First-principles data

compound; space group; theory; atomic volume [Å³ per atom]
cubic Ni7Si; P4332, cubic; r²SCAN; 10.5